{"compound": "AsTe", "space_group": "#63", "method": "rev-vdW-DF2", "remark": "doubtful", "avg. Fermi velocity v_F [10⁵ m/s]": 11.12}
{"compound": "In2Ga5P7", "space_group": "#160", "system": "[0001] axis strained by +4.5%, remaining dimensions unchanged", "method": "r²SCAN", "calculated band gap [eV]": 0.90}
{"compound": "Hf3Pt2NiSi3", "space_group": "P3m1", "method": "PET-OMat-S (machine-learned potential)", "shear modulus (VRH average) [GPa]": 73.79, "modulus of elasticity (Hill average) [GPa]": 189.6, "elastic tensor component C11 [GPa]": 242.2, "elastic tensor component C12 [GPa]": 96.38, "elastic tensor component C13 [GPa]": 95.76, "elastic tensor component C33 [GPa]": 259.3}
{"compound": "Zr4N2O5", "space_group": "#108", "system": "-1% isotropic strain within the (110) plane", "method": "HSE", "calculated band gap [eV]": 3.59}
{"compound": "CoRu2Sb", "space_group": "#225", "system": "+1% isotropic strain within the (111) plane", "method": "optB88-vdW+SOC", "DOS within ~0.2 eV of E_F [states/eV per atom]": 1.061, "largest single-site spin moment (m_max) [Bohr magnetons]": 1.637, "largest magnitude of the atomic orbital moment μ_L [Bohr magnetons]": 0.135}
{"compound": "NbSn2S5Se", "space_group": "#156", "system": "uniaxial strain ∥ [11-20]: -1.5%", "method": "r2SCAN+rVV10", "calculated band gap [eV]": 0.00}
{"compound": "Nb2RuCo3", "space_group": "R-3m", "system": "-1.5% biaxial strain in the (0001) plane", "method": "MACE-MPA-0 (machine-learned potential)", "E_strain [meV atom⁻¹]": 6.878, "direction-averaged in-plane stress σ_ip (positive for tension) [GPa]": -5.537}
{"compound": "ordered AlP0.4As0.6", "space_group": "#119", "method": "GGA-PBEsol", "hole effective mass (harmonic mean over directions) [m0]": 0.297, "shear modulus (VRH average) [GPa]": 41.84, "modulus of elasticity (Hill average) [GPa]": 106.5, "elastic tensor component C11 [GPa]": 142.6, "elastic tensor component C12 [GPa]": 32.88}
{"compound": "K2MnCl4Br2", "space_group": "#139", "system": "uniaxial strain ∥ [001]: +2.4%", "method": "DD-r2SCANH", "calculated band gap [eV]": 1.99}
{"compound": "InGaAs2", "space_group": "P4/mmm", "method": "r²SCAN", "a-axis lattice constant [Å]": 3.912, "lattice parameter c [Å]": 5.530, "mass per unit volume [g/cc]": 6.561, "average nearest-neighbor distance [Å]": 2.765}
{"compound": "SiGe3N4O2", "space_group": "#1", "system": "+1.5% isotropic strain within the (001) plane", "method": "r²SCAN", "CBM effective mass [m0]": 0.37}
{"compound": "CoPt6Sn", "space_group": "P4/mmm", "system": "-1% biaxial strain in the (001) plane", "method": "r²SCAN", "DOS within ~0.2 eV of E_F [states/eV per atom]": 0.687, "spin polarization P close to the Fermi level [%]": -8.31, "largest single-site spin moment (m_max) [Bohr magnetons]": 2.438, "E_strain [meV atom⁻¹]": 2.585, "direction-averaged in-plane stress σ_ip (positive for tension) [GPa]": -2.801}
{"compound": "CsLuO2", "space_group": "#166", "method": "GGA-PBEsol", "CBM effective mass [m0]": 0.44}
{"compound": "BiSbSeTe2", "space_group": "#5", "system": "under an applied pressure of 3 GPa", "method": "r2SCAN+D3(BJ)", "V/N [Å^3/atom]": 29.3}
{"compound": "Sc3PTe2", "space_group": "C2/c", "method": "MACE-MPA-0 (machine-learned potential)", "incompressibility [GPa]": 66}
{"compound": "AgTi4", "space_group": "#166", "method": "GGA-PBEsol", "E_f [eV per atom]": 0.05}